At the ωB97M(2)//PBE0-D3(BJ) level, the gas-phase reaction In(OiPr) → In(OH) + propene (remark: not checked against measurements) shows a ΔH‡_298K for a single step of 260.4 kJ/mol. At the PW6B95-D3(BJ)//ωB97X-D3(BJ) level, the gas-phase protolysis CoCp(CO)2 + CH3OH → Co(CH3O)(CO)2 + CpH (remark: the same calculation in ωB97M-V missed its lab check on activation energies; the saddle lies below the separated products) shows an enthalpy barrier at 298 K with respect to the free reactants on the triplet potential energy surface of 118.4 kJ/mol.